O vacancy near the interface of HfO2/SiO2 on the (110) surface of Si, 0.4 Å into the amorphous SiO2 from interface 3, the second interface of SiO2 with HfO2, total charge 0, reaction: Si-Si + H2 → Si-H + H-Si; RPBE (remark: one path at one site in one model; not checked against measurements); reverse barrier: 2.30 eV
hydroxylated α-cristobalite SiO2(101) with 4.9 single silanols per nm², reaction O-H* + SiMe3Cl + NH3 → O-SiMe3* + NH3·HCl (first ligand exchange), 1.63 nm² cell; rev-vdW-DF2//r2SCAN+rVV10 (remark: r2SCAN+rVV10 missed its lab check on barriers; a higher saddle may lie on the way; the saddle covers only a later part of the step; the saddle covers only part of the step); reverse barrier from the adsorbed products: 1.23 eV
fluorinated α-Al2O3(1-102), with 8.2 terminal F and 8.2 bridging F per nm², etch step *AlF + *O + HF(g) + HF(g) → *AlF-F + *O-H + HF(g), where F is shared with Al (HF splitting its H-F bond over AlF and O, with a second HF as the proton's relay), at a site with one Al that starts bonded to O at 1.83, O at 1.85, O at 1.88, O at 1.94, O at 2.00 and F at 1.93 Å, 1.22 nm² cell; rev-vdW-DF2//r2SCAN+rVV10 (remark: not checked against measurements; a barrierless path may exist; a higher saddle may lie on the way; other bonds change too; the barrier may be largely the molecule's release from another site; the product isn't quite the equation's; the saddle covers only a later part of the step; the saddle covers only part of the step; the surface is metastable, as it has a lower form); reverse barrier from the adsorbed products: 2.27 eV
dangling bond on a silicon atom with two Si and one O nearest neighbors, in the vicinity of the HfO2/Si(001) interface, 0.4 Å into the Si from interface 1, the upper (001) face of Si against HfO2, total charge 0, reaction: Si• + H2S → Si-SH + H; HISS (remark: one path at one site in one model; the bonds that change differ from those named; the released atom ends up bonded, not free; not checked against measurements); reverse barrier: 0.49 eV
an O vacancy near the interface of SiO2 on the polar faces of 4H-SiC, 5.2 Å into the amorphous SiO2 from interface 1, the Si face, (0001), of 4H-SiC against SiO2, total charge +1, reaction: Si-H-Si → Si-Si + H on a nearby anion; HISS (remark: one path at one site in one model; the products have a lower arrangement; not checked against measurements); reverse barrier: 1.55 eV; ΔE = E_final − E_initial: 1.13 eV
(10-10)-oriented AlN with a clean surface, etch step *AlCl2 + Cl2(g) → *AlCl2-Cl + Cl (on 1 Al and 1 N), where Cl is shared with Al (Cl2 splitting its Cl-Cl bond; once the site has reacted with 2 Cl2), 0.93 nm² cell; r2SCAN+rVV10 (remark: not checked against measurements; a barrierless path may exist; a higher saddle may lie on the way; a lower path may exist; other bonds change too; the product is barely a minimum; the product isn't quite the equation's; the saddle covers only a later part of the step; the saddle covers only part of the step); reverse barrier: 0.00 eV
GaN(0001), with NH2 on three in four of the top Ga atoms and NH3 on the rest, etch step *Ga + *NH2 + HBr(g) → *Ga-Br + NH3(g) (HBr turning NH2 into NH3), 1.05 nm² cell; ωB97M-V//r2SCAN+rVV10 (remark: not checked against measurements; a higher saddle may lie on the way; the polar slab has an unscreened field; the saddle covers only a later part of the step; the saddle covers only part of the step; the saddle may be that of another motion); reverse barrier from the adsorbed products: 0.95 eV
Ge(100)-(2×1):F with one F per dimer atom, etch step (*Ge)GeF3 + H2O(g) → *GeH + GeF3(OH)(g) (H2O breaking the last Ge-Ge back bond; once the site has reacted with 2 F2), 1.28 nm² cell; HSE06-D3(BJ)//r2SCAN+rVV10 with a ωB97M-V cluster correction (remark: r2SCAN+rVV10 missed its lab check on barriers; a barrierless path may exist; a higher saddle may lie on the way; may include the relief of strain in an etched pit; other bonds change too; the saddle covers only a later part of the step; the saddle covers only part of the step); reverse barrier from the adsorbed products: 1.06 eV
an O vacancy near the interface of Al2SiO5 on GaN(0001), 2.4 Å into the amorphous Al2SiO5 from interface 1, the Ga face, (0001), of GaN against Al2SiO5, total charge 0, reaction: Si-Si + H2 → Si-H + H-Si; HSE06 (remark: one path at one site in one model; not checked against measurements); reverse barrier: 2.67 eV
normal Ge-Ge bond in the near-interface region of GeO2 on (001)-oriented Ge (model 2), 0.0 Å into the Ge from interface 1, total charge 0, reaction: Ge-Ge + HF → Ge-F + H-Ge; HSE06 (remark: one path at one site in one model; may include a change elsewhere in the stack; the products have a lower arrangement; not checked against measurements); reverse barrier: 1.19 eV; ΔE = E_final − E_initial: 0.76 eV
dangling bond on a silicon atom with two Si and one O nearest neighbors, in the vicinity of the Al2O3/Si(001) interface, 0.6 Å into the Si from interface 1, the upper (001) face of Si against Al2O3, total charge 0, reaction: Si-H + NH3 → Si-NH2 + H2; r2SCAN (remark: one path at one site in one model; the bonds that change differ from those named; the products have a lower arrangement; not checked against measurements); reverse barrier: 0.53 eV; ΔE = E_final − E_initial: 0.49 eV
β-Si3N4(0001) with 6.0 NH2 and 6.0 NH per nm², etch step (*N)2(*NH)Sn(NH2) + HF(g) + H2O(g) → (*N)2(*NH)SnF + H2O(g) + NH3(g) (HF replacing NH2, with H2O as the proton's relay; Sn in place of the reacting Si atom), 1.50 nm² cell; RPBE//r2SCAN+rVV10 (remark: r2SCAN+rVV10 missed its lab check on barriers); reverse barrier from the adsorbed products: 0.79 eV; maximum energy increase from any state to any later state along the reaction path, counting desorption: 0.38 eV
(100)-oriented Si0.5Ge0.5 with a 2×1 surface whose dimer atoms each carry one Cl, etch step (*Ge)GeCl3 + HCl(g) → *GeH + GeCl4(g) (HCl breaking the last Ge-Ge back bond; once the site has reacted with 2 Cl2), at the Ge that starts bonded to Cl at 2.17, Cl at 2.17, Cl at 2.18 and Ge at 2.57 Å, whose 2.57 Å bond breaks, 1.22 nm² cell; r2SCAN+rVV10 (remark: this method missed its lab check on barriers; includes the strain of a crowded layer; may include the relief of strain in an etched pit; one random arrangement of the alloy); reverse barrier from the adsorbed products: 2.27 eV
bare 4H-SiC(11-20), etch step SF6(g) → 4 F (each on 1 Si) + SF2 (on 1 C) (SF6 breaking its S-F bond), 1.07 nm² cell; HSE06-D3(BJ)//r2SCAN+rVV10 (remark: not checked against measurements; a spin crossing wasn't calculated; its electronic state is in doubt); reverse barrier: 10.04 eV
intact Si–Si bond near the interface between SiO2 and relaxed Si0.25Ge0.75(001), 0.7 Å into the Si0.25Ge0.75 from interface 2, total charge 0, reaction: Si-Si + H2O → Si-OH + H-Si; r2SCAN+rVV10 (remark: one path at one site in one model; the bonds that change differ from those named; not checked against measurements); reverse barrier: 1.53 eV
bare monoclinic HfO2(-111), etch step *OH + *OH → *O + H2O(g) (H2O forming from OH and a neighbouring OH; once the site has reacted with 2 HF), 1.31 nm² cell; RPBE//r2SCAN+rVV10 (remark: not checked against measurements; a higher saddle may lie on the way; the initial surface may have a lower form; the reference surface relaxed to a lower form; the saddle covers only a later part of the step; the saddle covers only part of the step); reverse barrier from the adsorbed products: 0.43 eV